First-principles data

aqueous conversion of [Al(HCO3)(OH)(H2O)4]⁺ (octahedral, singlet, ligand bound by 1 O, protonated at O) to [Al(HCO3)(OH)(H2O)3]⁺ (trigonal bipyramidal, singlet, ligand bound by 1 O, protonated at O), balanced by liquid water; ligand, in any protonation state: carbonate by ωB97M-V/SMD//B3LYP-D4 with no outer waters (remark: not checked against measurements) → ΔG° at 25 °C 17.2 kJ/mol
aqueous conversion of [Hf(C6H6O7)(H2O)5]²⁺ (dodecahedral, singlet, ligand bound by 1 alcohol OH and 2 carboxyl O, protonated at carboxyl O and coordinated alcohol O) to [Hf(C6H6O7)(H2O)5]²⁺ (square antiprismatic, singlet, ligand bound by 1 alcohol O and 2 carboxyl O, protonated at carboxyl O ×2), ligand, in any protonation state: citrate by LC-ωPBE-D3(BJ)/SMD//B3LYP-D4 with no outer waters (remark: not checked against measurements) → ΔG° at 25 °C -0.1 kJ/mol
aqueous conversion of [Cu(NO3)2(H2O)2]⁻ (tetrahedral, singlet, ligand bound by 2 O) to [Cu(NO3)2(H2O)]⁻ (trigonal planar, singlet, ligand bound by 2 O), balanced by liquid water; ligand, in any protonation state: nitrate by ωB97M-V/SMD//B3LYP-D4 with 12 explicit outer waters and a learned potential's vibrations (remark: not checked against measurements; unsure by about 10 kJ/mol) → ΔG° at 25 °C 8.0 kJ/mol
aqueous conversion of [Pb(OH)(H2O)4]⁺ (roughly square pyramidal, singlet) to [Pb(OH)(H2O)]⁺ (bent, singlet), equation balanced using liquid H2O by LC-ωPBE-D3(BJ)/SMD//B3LYP-D4 with no outer waters (remark: not checked against measurements) → ΔG° at 25 °C -10.0 kJ/mol
aqueous conversion of [MoO2(HPO4)(H2PO4)(OH)(H2O)]²⁻ (distorted octahedral, singlet, ligand bound by 2 phosphoryl O, protonated at phosphoryl O ×3) to [MoO2(HPO4)(H2PO4)(OH)]²⁻ (square pyramidal, singlet, ligand bound by 2 phosphoryl O, protonated at phosphoryl O ×3), balanced by liquid water; ligand, in any protonation state: phosphate by PBE0-D3(BJ)/SMD//B3LYP-D4 with no outer waters (remark: not checked against measurements) → ΔG° at 25 °C -0.1 kJ/mol
the aqueous conversion of [AgCl(H2O)2] (distorted T-shaped, singlet) to [AgCl(H2O)] (linear, singlet), balanced by liquid water by PBE0-D3(BJ)/SMD//B3LYP-D4 with no outer waters (remark: not checked against measurements) → ΔG° at 25 °C -5.6 kJ/mol
the aqueous conversion of [Cu(SO4)(H2O)3]⁻ (roughly tetrahedral, singlet, ligand bound by 1 sulfuryl O) to [Cu(SO4)(H2O)]⁻ (linear, singlet, ligand bound by 1 sulfuryl O), balanced by liquid water; ligand, in any protonation state: sulfate by PBE0-D3(BJ)/SMD//B3LYP-D4 with no outer waters (remark: not checked against measurements) → ΔG° at 25 °C -5.2 kJ/mol
aqueous conversion of [Cu(SO4)2(H2O)4]²⁻ (octahedral, doublet, ligand bound by 2 sulfuryl O) to [Cu(SO4)2(H2O)3]²⁻ (square pyramidal, doublet, ligand bound by 2 sulfuryl O), balanced by liquid water; ligand, in any protonation state: sulfate by r²SCAN-D4/SMD//B3LYP-D4 with no outer waters (remark: not checked against measurements) → ΔG° at 25 °C -6.6 kJ/mol
the aqueous conversion of [In(C3H3NS)(H2O)5]³⁺ (octahedral, singlet, ligand bound by 1 ring N) to [In(C3H3NS)(H2O)6]³⁺ (pentagonal bipyramidal, singlet, ligand bound by 1 ring N), balanced by liquid water; ligand, in any protonation state: thiazole by PBE0-D3(BJ)/SMD//B3LYP-D4 with no outer waters (remark: not checked against measurements) → ΔG° at 25 °C 22.0 kJ/mol
aqueous conversion of [Hf(HO2)(OH)(H2O)5]²⁺ (distorted dodecahedral, singlet, ligand bound by 1 O and 1 OH, protonated at coordinated O) to [Hf(O2)(H2O)5]²⁺ (pentagonal bipyramidal, singlet, ligand bound by 2 O), balanced by liquid water; ligand, in any protonation state: peroxide by PBE0-D3(BJ)/SMD//B3LYP-D4 with no outer waters (remark: not checked against measurements) → ΔG° at 25 °C -1.1 kJ/mol
the aqueous conversion of [Zn(NH3)(OH)(H2O)4]⁺ (octahedral, singlet) to [Zn(NH3)(OH)(H2O)3]⁺ (trigonal bipyramidal, singlet), balanced by liquid water by ωB97M-V/SMD//B3LYP-D4 with 12 explicit outer waters and a learned potential's vibrations (remark: not checked against measurements; unsure by about 10 kJ/mol) → ΔG° at 25 °C 1.0 kJ/mol
the aqueous conversion of [Zn(HO2)2(H2O)3] (trigonal bipyramidal, singlet, ligand bound by 2 O, protonated at O ×2) to [Zn(HO2)2(H2O)2] (tetrahedral, singlet, ligand bound by 2 O, protonated at O ×2), balanced by liquid water; ligand, in any protonation state: peroxide by LC-ωPBE-D3(BJ)/SMD//B3LYP-D4 with no outer waters (remark: not checked against measurements) → ΔG° at 25 °C -4.0 kJ/mol
aqueous conversion of [Hg(NH3)2(H2O)3]²⁺ (trigonal bipyramidal, singlet) to [Hg(NH3)2(H2O)]²⁺ (T-shaped, singlet), equation balanced using liquid H2O by ωB97M-V/SMD//B3LYP-D4 with no outer waters (remark: not checked against measurements) → ΔG° at 25 °C -7.0 kJ/mol
aqueous conversion of [In(H2PO2)(H2O)5]²⁺ (octahedral, singlet, ligand bound by 1 O) to [In(H2PO2)(H2O)6]²⁺ (pentagonal bipyramidal, singlet, ligand bound by 1 O), balanced by liquid water; ligand, in any protonation state: hypophosphite by PBE0-D3(BJ)/SMD//B3LYP-D4 with no outer waters (remark: not checked against measurements) → ΔG° at 25 °C 28.5 kJ/mol
aqueous conversion of [La(NH3)(OH)(H2O)7]²⁺ (capped square antiprismatic, singlet) to [La(NH3)(OH)(H2O)6]²⁺ (square antiprismatic, singlet), equation balanced using liquid H2O by ωB97M-V/SMD//B3LYP-D4 with 12 explicit outer waters and a learned potential's vibrations (remark: not checked against measurements; unsure by about 10 kJ/mol) → ΔG° at 25 °C 2.0 kJ/mol
aqueous conversion of [In(C4H5NO4)(H2O)4]⁺ (capped trigonal prismatic, singlet, ligand bound by 1 amine N and 2 carboxyl O) to [In(C4H5NO4)(H2O)3]⁺ (octahedral, singlet, ligand bound by 1 amine N and 2 carboxyl O), balanced by liquid water; ligand, in any protonation state: iminodiacetate by ωB97M-V/SMD//B3LYP-D4 with no outer waters (remark: not checked against measurements) → ΔG° at 25 °C -3.0 kJ/mol
aqueous conversion of [In(C6H5O7)(H2O)3] (octahedral, singlet, ligand bound by 1 alcohol O and 2 carboxyl O, protonated at carboxyl O) to [In(C6H6O7)(OH)(H2O)2] (octahedral, singlet, ligand bound by 1 alcohol OH and 2 carboxyl O, protonated at carboxyl O and coordinated alcohol O), balanced by liquid water; ligand, in any protonation state: citrate by LC-ωPBE-D3(BJ)/SMD//B3LYP-D4 with no outer waters (remark: not checked against measurements) → ΔG° at 25 °C 19.2 kJ/mol
aqueous conversion of [Ti(C6H5O7)(OH)(H2O)2] (distorted octahedral, singlet, ligand bound by 1 alcohol O and 2 carboxyl O, protonated at carboxyl O) to [Ti(C6H6O7)(OH)2(H2O)2] (octahedral, singlet, ligand bound by 1 alcohol O and 1 carboxyl O, protonated at carboxyl O ×2), balanced by liquid water; ligand, in any protonation state: citrate by PBE0-D3(BJ)/SMD//B3LYP-D4 with no outer waters (remark: not checked against measurements) → ΔG° at 25 °C 14.0 kJ/mol
aqueous conversion of [Zr(C5H7O2)(OH)3(H2O)] (distorted octahedral, singlet, ligand bound by 2 carbonyl O) to [Zr(C5H7O2)(OH)3] (trigonal bipyramidal, singlet, ligand bound by 2 carbonyl O), balanced by liquid water; ligand, in any protonation state: acetylacetonate by LC-ωPBE-D3(BJ)/SMD//B3LYP-D4 with no outer waters (remark: not checked against measurements) → ΔG° at 25 °C 16.3 kJ/mol
aqueous conversion of [Cu(C3H3O4)(H2O)4]⁺ (square pyramidal, doublet, ligand bound by 1 carboxyl O, protonated at carboxyl O) to [Cu(C3H3O4)(H2O)3]⁺ (square pyramidal, doublet, ligand bound by 2 carboxyl O, protonated at carboxyl O), balanced by liquid water; ligand, in any protonation state: malonate by r²SCAN-D4/SMD//B3LYP-D4 with no outer waters (remark: not checked against measurements) → ΔG° at 25 °C -1.9 kJ/mol
aqueous conversion of [BF2(OH)(H2O)] (tetrahedral, singlet) to [BF2(OH)] (trigonal planar, singlet), equation balanced using liquid H2O by PBE0-D3(BJ)/SMD//B3LYP-D4 with no outer waters (remark: not checked against measurements) → ΔG° at 25 °C 5.7 kJ/mol
aqueous conversion of [Ta(C6H4O2)2(OH)(H2O)2] (pentagonal bipyramidal, singlet, ligand bound by 4 phenolic O) to [Ta(C6H4O2)(C6H5O2)(OH)2(H2O)2] (pentagonal bipyramidal, singlet, ligand bound by 3 phenolic O, protonated at phenolic O), balanced by liquid water; ligand, in any protonation state: catecholate by LC-ωPBE-D3(BJ)/SMD//B3LYP-D4 with no outer waters (remark: not checked against measurements) → ΔG° at 25 °C 16.8 kJ/mol
aqueous conversion of [La(HPO4)(H2O)8]⁺ (capped square antiprismatic, singlet, ligand bound by 1 phosphoryl O, protonated at phosphoryl O) to [La(HPO4)(H2O)7]⁺ (tricapped trigonal prismatic, singlet, ligand bound by 2 phosphoryl O, protonated at phosphoryl O), balanced by liquid water; ligand, in any protonation state: phosphate by r²SCAN-D4/SMD//B3LYP-D4 with no outer waters (remark: not checked against measurements) → ΔG° at 25 °C 0.3 kJ/mol
aqueous conversion of [ScF3(H2O)3] (octahedral, singlet) to [ScF3(H2O)4] (pentagonal bipyramidal, singlet), equation balanced using liquid H2O by LC-ωPBE-D3(BJ)/SMD//B3LYP-D4 with no outer waters (remark: not checked against measurements) → ΔG° at 25 °C 34.3 kJ/mol